At the BEEF-vdW level, tetragonal Zr$_4$Ta$_4$TeSe$_3$ in I4mm shows a volume of 21.9 Å³ per atom. According to PET-OMAD-S+D3(BJ) (machine-learned potential), tetragonal In$_3$Ga$_2$P$_4$As in I$\bar{4}$m2 has a volume of 23.0 Å³ per atom.